Simulation summary

Na3Pb2NpS6 in C2/m
functional: r²SCAN
calculated least direct gap: 0.79 eV
calculated band gap with spin-orbit coupling: 0.59 eV

Ba3PbF8 in I4/mmm
functional: HSE06
calculated least direct gap: 7.16 eV
calculated band gap with spin-orbit coupling: 6.30 eV
calculated least direct gap with spin-orbit coupling: 6.41 eV

K2PdBr4F2 in C2/m
functional: r2SCAN+rVV10
calculated least direct gap: 1.21 eV

Cs3UCl7 in Cm
functional: r2SCAN+U
calculated least direct gap: 1.76 eV
calculated band gap with spin-orbit coupling: 1.60 eV

K2AgI3 in Pnma
functional: HSE06
calculated least direct gap: 3.75 eV
calculated band gap with spin-orbit coupling: 3.48 eV
calculated least direct gap with spin-orbit coupling: 3.48 eV

C18H14Cl2CoN2 in P2/c
functional: HSE06
calculated least direct gap: 3.61 eV

BaSr2Bi2 in P-3m1
functional: HSE06
calculated least direct gap: 1.34 eV
calculated band gap with spin-orbit coupling: 1.01 eV
calculated least direct gap with spin-orbit coupling: 1.01 eV

C15H14F2N2Si in P-1
functional: HSE06
calculated least direct gap: 2.65 eV
calculated band gap with spin-orbit coupling: 2.65 eV

KGd(BH4)4 in P21/c
functional: HSE06
calculated least direct gap: 5.84 eV

Rb2ScPuTe4 in P2/m
functional: HSE06
calculated least direct gap: 1.70 eV

TlPbGeCl5 in C2/c
functional: r2SCAN+rVV10
calculated least direct gap: 3.21 eV
calculated band gap with spin-orbit coupling: 2.67 eV

BaSnPoO6 in P312
functional: r²SCAN
calculated least direct gap: 2.17 eV
calculated band gap with spin-orbit coupling: 2.12 eV

Rb2CrI5 in Cm
functional: r2SCAN+U+rVV10
calculated least direct gap: 1.00 eV
calculated band gap with spin-orbit coupling: 0.61 eV

SrCrAsO6 in P312
functional: HSE06
calculated least direct gap: 2.18 eV

C19H11NO2 in Pc
functional: HSE06
calculated least direct gap: 2.12 eV
calculated band gap with spin-orbit coupling: 2.12 eV

Li3Dy2HoSe6 in C2/m
functional: HSE06
remark: 4f levels left out
calculated least direct gap: 2.96 eV